Computed values

compound	case	method	remark	result
amorphous SiO2 surface model (OH coverage = 4.1 nm⁻²)	band of the O-H stretch of hydrogen-bonded OH bonded to Si (the 2nd highest in wavenumber of 3 such; one mode per cell) at the reacting site before the step O-H* + O-SiMe2(NMe2)* → (O)2SiMe2* + HNMe2 (earlier: SiMe2(NMe2)2 binds at O-H and loses NMe2 as HNMe2), cell area 1.5 nm²	r²SCAN+rVV10	one small patch, and a learned potential made the glass	⟨d⟩ of the stretching bonds 0.978 Å; interatomic force constant along the bond axis, from the Cartesian Hessian 41.2 eV/Å²; hydrogen-to-oxygen distance in the hydrogen bond 1.68 Å
H/Si(001)-(2×1) (fully covered apart from the reacting sites)	band of the Si-H stretch of SiH2 bonded to two Si (the higher in wavenumber of 2 such; one mode per cell) at the reacting site before the step Cl* + H* → HCl(g) (with one atom from each of two neighbouring top atoms that aren't dimerised (SiH-Cl and SiH-H); each site atom also has an outer H), cell area 2.4 nm²	GGA-PBEsol	-	⟨d⟩ of the stretching bonds 1.499 Å